Simulation summary

Task: estimate the LDA result for Sc5AlN6 (Cm) (remark: doubtful: it includes the strain energy of another functional's geometry).
Answer: formation energy -2.03 eV per atom

Q: What does r2SCAN give for LuGa2AlO6 (R3)?
A: The formation energy is -2.79 eV per atom.

Q: What does PET-OMat-S (machine-learned potential) give for PdNi3In2 (P-6m2)?
A: The formation energy is -0.11 eV per atom.

Q: What does PBEsol give for ordered In0.75Ga0.25Se (I-42m)?
A: The formation energy is -0.44 eV per atom.